First-principles data

1. Cd6W5V5Ti2 (Pmma, No. 51): r²SCAN density 10.55 g/cm³, energy above competing phases 33 meV/atom, cohesive energy 4.42 eV/atom, states at Fermi level 0.70 per eV per atom
2. Ga4O8H8Cl3F (P1, No. 1): r²SCAN net magnetic moment 0.0 μB/atom